Calculated properties

When Se (P3121) is measured, the bulk modulus is 9.1 GPa (hexagonal, 298 K). According to PBE+D4, Se (P3_121) has a bulk modulus of 30 GPa.

At the r²SCAN level, InAlS3 (P63/mmc) (remark: doubtful: it includes the strain energy of another functional's geometry) shows a formation energy of -0.9 eV/atom.

At the PBE+D3(BJ) level, ordered W0.75Mo0.25SSe (Pm) (-1.5% [010] uniaxial strain) (remark: doubtful) shows a mean electron effective mass of 0.60 m_e.

According to SCAN, Pb2SbI (P3m1) has a volume of 40 Å³/atom.

At the PET-OMat-S (machine-learned potential) level, MoNbGe2Si2 (F222) shows a lowest optical phonon at the zone centre (negative if imaginary) of 127.6 cm⁻¹.

At the PET-OMat-S (machine-learned potential) level, Ni3RuSi4 (Pm) shows a volume of 13 Å³/atom.

According to SevenNet-0 (machine-learned potential), CoRuNi2Ge4 (Pm) (+1.2% uniaxial strain along [010]) (remark: doubtful: it relaxed to a cell whose proportions differ from the given one's by over 8%) has a volume of 14 Å³/atom.

At the MACE-MPA-0 (machine-learned potential) level, In2AlN3 (P-3m1) shows a shear modulus (Hill average) of 101.8 GPa, a Young's modulus (Hill average) of 260.5 GPa, an elastic constant C11 of 332.6 GPa, an elastic constant C12 of 150.0 GPa, an elastic constant C13 of 102.6 GPa and an elastic constant C33 of 393.0 GPa.

At the rev-vdW-DF2 level, CdSn3Cu2O6 (P4mm) shows a lattice constant a of 3.882 Å, a lattice constant c of 11.99 Å, a density of 6.357 g/cm³ and a mean distance to the nearest neighbour of 2.108 Å.

According to GGA-PBE, HgPdRbCsI6 (P4_2/mmc) has an energy relative to the I-4m2 order of -0.109 meV/atom.

At the r²SCAN level, ordered VZr0.5Ti0.5N2 (Pmm2) shows a density of states within about 0.2 eV of the Fermi level of 0.590 states/eV per atom.

At the r²SCAN level, SnHfSe4 (Imma) (remark: without LO-TO splitting) shows a highest zone-center phonon frequency of 226 cm-1.

At the GGA-PBEsol level, AlGaInP3 (Cm) (+1% strain along [010], no Poisson relaxation) shows a mean distance to the nearest neighbour of 2.390 Å, a shortest distance from In to its first shell of neighbours of 2.526 Å and a longest distance from In to its first shell of neighbours of 2.550 Å.

At the vdW-DF-cx level, SrCaRuO4 (I4mm) shows a density of states within about 0.2 eV of the Fermi level of 0.465 states/eV per atom.

At the GGA-PBEsol level, CdMnTe2 (Cm) (+2.4% uniaxial strain along [010]) shows a volume of 32 Å³/atom.

At the GGA-PBEsol level, Sc4YN5 (R-3m) (+0.5% [0001] uniaxial strain) shows a volume of 12 Å³/atom.